* Au3RhCl6 [R-3]: DFT-r2SCAN mean atomic volume 23.6 Å³/atom